KLu3F10 in Fm-3m; r²SCAN0; enthalpy of formation -4.35 eV/atom
Fe6Ga2B in P-62m; r2SCAN; maximum local magnetic moment 2.70 μ_B; saturation magnetisation μ_0M_s 1.68 T; magnitude of the spin polarization at the Fermi level 71 %; energy of the lowest non-ferromagnetic order relative to the ferromagnetic state 42 meV per magnetic atom
SbO2 in Pna21; r2SCAN; ρ_calc 6.53 g/cm^3; energy relative to competing phases -83 meV per atom; cohesive energy 4.24 eV/atom [lab value: density 6.64 g/cm³ (orthorhombic, 298 K); SbO2 (phase not stated): cohesive energy 4.1853 eV per atom (0 K)]
Ta3Li2N5 in C2/m; PBEsol+DMFT at 600 K; magnetic-ion PDOS normalized to the total DOS at the poorer DMFT gap edge (0 when the gap is absent or determined by a wide band) 0.00 %